Calculated properties

| Compound | Symmetry | Case | Functional | Remark | Maximum atom-resolved spin moment [Bohr magnetons] |
|---|---|---|---|---|---|
| rhombohedral CrNaSe2 | R3m, rhombohedral | (11-20) surface plane, 3.7 Å slab | HSE03 | - | 3.290 |
| tetragonal magnesium acetylide | P42/mnm, tetragonal | Nb_{Mg}, on 1 of 16 sublattice sites | DFT-r2SCAN | doubtful: the result may have an error that comes from the set-up or the analysis | 0.503 |
| MoO2 | Fm-3m | (111) surface, 8.5 Å film | TASK | - | 1.983 |
| A-type gadolinium oxide | - | - | PBEsol+U | - | 6.849 |